Q: What does r²SCAN+rVV10 give for the reaction [C5H7O2]* + Ru(chd)(CO)3 → [C5H7O2]Ru(chd)(CO)2* + CO (Ru(chd)(CO)3 = tricarbonyl(1,3-cyclohexadiene)ruthenium) at a full inhibitor layer of acetylacetone (enol) (bound by Hacac → C5H7O2* + ½ H2; 2.5 per nm²), less one molecule per cell, on pristine Ru(0001) (lateral cell area: 1.57 nm²) (remark: an unconfirmed saddle)?
A: The d(Ru–O) of the reacting pair at the TS is 3.18 angstrom and the d(Ru–C) of the reacting pair at the TS is 2.65 angstrom.

Task: estimate the r²SCAN+rVV10 result for the reaction [CH3O3S]* + Ru(tmm)(CO)3 → [CH3O3S]Ru(tmm)(CO)2* + CO (Ru(tmm)(CO)3 = tricarbonyl(trimethylenemethane)ruthenium) at a full inhibitor layer of methanesulfonic acid (bound by MeSO3H → CH3SO3* + ½ H2; 5.4 per nm²) on bare Cu(111) (1.48 nm² cell) (remark: an unconfirmed saddle; the reference layer relaxed to a lower form).
Answer: d(Ru–O) of the reacting pair at the TS 2.94 angstrom and d(Ru–C) of the reacting pair at the TS 2.86 angstrom

Q: What does r²SCAN+rVV10 give for the reaction [C2F3O2]* + Ru(tmm)(CO)3 → [C2F3O2]Ru(tmm)(CO)2* + CO (Ru(tmm)(CO)3 = tricarbonyl(trimethylenemethane)ruthenium) at a full inhibitor layer of CF3COOH (bound by CF3COOH + NH2* → C2O2F3* + NH3; 3.4 per nm²), less one molecule per cell, on amorphous Si3N4 with 4.3 NH2 and 4.3 NH per nm² (1.16 nm² cell) (remark: an unconfirmed saddle; one patch of a glass that a learned potential made; the slab has a lower form)?
A: The d(Ru–O) of the reacting pair at the TS is 2.74 angstrom and the d(Ru–C) of the reacting pair at the TS is 2.87 angstrom.

Task: estimate the r²SCAN+rVV10 result for the reaction [C2H3O2]* + Ru(tmm)(CO)3 → [C2H3O2]Ru(tmm)(CO)2* + CO (Ru(tmm)(CO)3 = tricarbonyl(trimethylenemethane)ruthenium) at a full inhibitor layer of acetic acid (bound by AcOH + OH* → C2H3O2* + H2O; 0.7 per nm²) on methylated amorphous SiO2 with 2.8 Si-CH3/nm² and 1.4 OH/nm² (model of SiOCH) (lateral cell area: 1.45 nm²) (remark: an unconfirmed saddle; one patch of a glass that a learned potential made; the slab may have a lower form).
Answer: d(Ru–O) of the reacting pair at the TS 2.69 angstrom and d(Ru–C) of the reacting pair at the TS 2.86 angstrom

Q: What does r²SCAN+rVV10 give for the reaction [C4H11O3P]* + Ru(tmm)(CO)3 → [C4H11O3P]Ru(tmm)(CO)2* + CO (Ru(tmm)(CO)3 = tricarbonyl(trimethylenemethane)ruthenium) at a full inhibitor layer of butylphosphonic acid (bound by BuPO3H2 + OH* → PC4H10O3* + H2O; 3.3 per nm²) on OH-terminated amorphous HfO2 (6.7 OH nm⁻²) (lateral cell area: 1.19 nm²) (remark: one patch of a glass that a learned potential made)?
A: The d(Ru–O) of the reacting pair at the TS is 2.69 angstrom and the d(Ru–C) of the reacting pair at the TS is 2.83 angstrom.